Calculated properties

## Ca₂FeLaO₆ (space group R3̄), (0001) biaxial strain, ε = -1.2%
PBE results
net spin moment: 0.3 Bohr magnetons per atom

## cubic cobalt hexafluorozirconate
r²SCAN+rVV10 results
net spin moment: 0.4 Bohr magnetons per atom

## Cs₂MnSnTe₄ (space group Fddd)
r2SCAN results
net spin moment: 0.6 Bohr magnetons per atom

## KMn₂Mo₂O₁₀ (space group C2/m)
r2SCAN results
net spin moment: 0.5 Bohr magnetons per atom